{"formula": "Y2S3", "sg": "C2/m", "case": "on the lattice of Sc2S3", "xc": "PET-OMat-S (machine-learned potential)", "remark": "without LO-TO splitting", "ω_max(Γ) [1/cm]": 378}
{"formula": "Cu4Sb", "sg": "#87", "xc": "HSE06", "remark": "without LO-TO splitting", "ω_max(Γ) [1/cm]": 175}
{"formula": "AlGeO3", "sg": "#162", "case": "at p = 2.5 GPa", "xc": "r2SCAN", "remark": "without LO-TO splitting", "ω_max(Γ) [1/cm]": 834}
{"formula": "HgPb2Sn2Te5", "sg": "#44", "xc": "PET-OMAD-S (machine-learned potential)", "remark": "without LO-TO splitting", "ω_max(Γ) [1/cm]": 116}
{"formula": "tetradymite (Bi2Te2S)", "sg": "#166", "xc": "rev-vdW-DF2", "remark": "without LO-TO splitting", "ω_max(Γ) [1/cm]": 190}
{"formula": "ThCr2Si2-type SrRh2As2", "xc": "PBEsol", "remark": "without LO-TO splitting", "ω_max(Γ) [1/cm]": 249}
{"formula": "CdSn2As2", "sg": "R-3m", "case": "+3% shear strain between [11-20] and [1-100]", "xc": "PBEsol", "remark": "without LO-TO splitting", "ω_max(Γ) [1/cm]": 178}
{"formula": "YHfPdCu", "sg": "#216", "xc": "HISS", "remark": "without LO-TO splitting", "ω_max(Γ) [1/cm]": 177}
{"formula": "CoPt2Cu", "sg": "Pmmm", "xc": "SevenNet-0 (machine-learned potential)", "remark": "without LO-TO splitting", "ω_max(Γ) [1/cm]": 178}
{"formula": "Rb2HgGeSe4", "sg": "#121", "case": "under biaxial strain of -1.5% in the (100) plane", "xc": "r2SCAN", "remark": "without LO-TO splitting", "ω_max(Γ) [1/cm]": 270}
{"formula": "CuInSiS4", "sg": "#82", "case": "at the lattice parameters of CuInSiSe4", "xc": "PBEsol", "remark": "without LO-TO splitting", "ω_max(Γ) [1/cm]": 462}
{"formula": "SrMgS2O8", "sg": "#148", "case": "under biaxial strain of -1.5% in the (0001) plane", "xc": "PBEsol", "remark": "without LO-TO splitting", "ω_max(Γ) [1/cm]": 1155}
{"formula": "ZrRuRhGa", "sg": "#216", "case": "sheared by +3.38% between the [110] and [001] axes", "xc": "r2SCAN", "remark": "without LO-TO splitting", "ω_max(Γ) [1/cm]": 223}
{"formula": "B5N3PAs", "sg": "Imm2", "xc": "r2SCAN", "remark": "without LO-TO splitting", "ω_max(Γ) [1/cm]": 1038}
{"formula": "ordered In0.4Ga0.2Al0.4As", "sg": "#119", "xc": "PBEsol", "remark": "without LO-TO splitting", "ω_max(Γ) [1/cm]": 364}
{"formula": "MnPtNi4", "sg": "#65", "xc": "HSE06", "remark": "without LO-TO splitting", "ω_max(Γ) [1/cm]": 253}
{"formula": "TiSn2Se6", "sg": "#12", "xc": "rVV10", "remark": "without LO-TO splitting", "ω_max(Γ) [1/cm]": 243}
{"formula": "YInSc2Al2N6", "sg": "#8", "case": "sheared by +4.5% between the [001] and [010] axes", "xc": "PBEsol", "remark": "without LO-TO splitting", "ω_max(Γ) [1/cm]": 665}
{"formula": "Zr2Ti2Ru", "sg": "#166", "xc": "PBEsol", "remark": "without LO-TO splitting", "ω_max(Γ) [1/cm]": 236}
{"formula": "CoPt8", "sg": "I4/mmm", "case": "-0.75% biaxial strain in the (001) plane", "xc": "r2SCAN", "remark": "without LO-TO splitting", "ω_max(Γ) [1/cm]": 192}
{"formula": "Ir2NiAg2", "sg": "R-3m", "xc": "PBEsol", "remark": "without LO-TO splitting", "ω_max(Γ) [1/cm]": 238}
{"formula": "Hf2In2N", "sg": "R-3m", "case": "at 4 GPa", "xc": "r2SCAN", "remark": "without LO-TO splitting", "ω_max(Γ) [1/cm]": 544}
{"formula": "AuInSn2", "sg": "#99", "xc": "PBEsol", "remark": "without LO-TO splitting", "ω_max(Γ) [1/cm]": 118}
{"formula": "A15 Ta3Au", "sg": "Pm-3n", "xc": "PBEsol", "remark": "without LO-TO splitting", "ω_max(Γ) [1/cm]": 203}
{"formula": "WAg5", "sg": "#155", "xc": "MACE-MPA-0 (machine-learned potential)", "remark": "without LO-TO splitting", "ω_max(Γ) [1/cm]": 164}
{"formula": "CsNaZnS2", "sg": "C2/c", "xc": "HSE06", "remark": "without LO-TO splitting", "ω_max(Γ) [1/cm]": 312}
{"formula": "TiSi2C3", "sg": "P3m1", "xc": "MACE-MPA-0 (machine-learned potential)", "remark": "without LO-TO splitting", "ω_max(Γ) [1/cm]": 722}
{"formula": "vanadium monoselenide (VSe)", "sg": "#194", "case": "-2% [0001] uniaxial strain", "xc": "HSE06", "remark": "not the ground state; without LO-TO splitting", "ω_max(Γ) [1/cm]": 273}
{"formula": "monoclinic lanthanum borate", "xc": "PBEsol", "remark": "without LO-TO splitting", "ω_max(Γ) [1/cm]": 1256}
{"formula": "CaCdVO4", "sg": "#8", "xc": "r2SCAN", "remark": "without LO-TO splitting", "ω_max(Γ) [1/cm]": 705}
{"formula": "Hf4Au4InGa3", "sg": "P-43m", "xc": "PET-OMAD-S (machine-learned potential)", "remark": "without LO-TO splitting", "ω_max(Γ) [1/cm]": 195}
{"formula": "ordered Hg0.4Zn0.6S0.2Te0.8", "sg": "#160", "case": "at the lattice parameters of Cd2Zn3STe4", "xc": "PET-OMAD-S+D3(BJ) (machine-learned potential)", "remark": "without LO-TO splitting", "ω_max(Γ) [1/cm]": 313}